| formula | space group | case | method | result |
|---|---|---|---|---|
| TaPd | P4/nmm, No. 129 | biaxially strained by -3% in the (001) plane | r²SCAN+rVV10 | volume 16.0 Å³/atom |
| MgAg2SnS4 | I-42m | - | HSE | calculated band gap 1.64 eV |